Simulation summary

Hf4Ru3Pd (Pmmm, #47) was studied in r2SCAN, where its reflectance dip wavelength equals 440 nm and its dip reflectance equals 42 %.
Within HSE06, Fe2AuAl (I4/mmm, #139) is found to have a calculated band gap of 0.00 eV.
Within r²SCAN+rVV10, RbLiBr2 (Cmcm, #63) is found to have a bulk modulus B of 18 GPa.
TlNiF6 (P-1) was studied in r²SCAN+U, where its magnetisation μ0M equals 0.11 T.
Within r²SCAN+rVV10, KTlSiSe3 (C2/m, #12) is found to have a number of electrons in occupied 3p states per K atom of 6.0, a normalized first moment of the occupied K 3p projected density of states about the VBM of -13.46 eV, a number of electrons in occupied 6s states per Tl atom of 1.9, a normalized first moment of the occupied Tl 6s projected density of states about the VBM of -4.08 eV, a number of electrons in occupied 6p states per Tl atom of 1.0 and a number of electrons in occupied 3p states per Si atom of 2.3.
Within r²SCAN+rVV10, CsEu2Cl6 (P-31m, #162) is found to have a nearest-neighbour bond length d(Eu–Cl) of 2.77 Å and a nearest-neighbour bond length d(Cs–Cl) of 3.43 Å.
BaSr2Te3 (Immm) was studied in r²SCAN+rVV10, where its heat of formation equals -2.05 eV per atom.
HoNi2Ge2 (I4/mmm) was studied in r2SCAN, where its small-sphere absorption in water over the 400–700 nm range equals 20 μm²/μm³ and its small-sphere absorption in water over the 700–1350 nm range equals 8.3 μm²/μm³.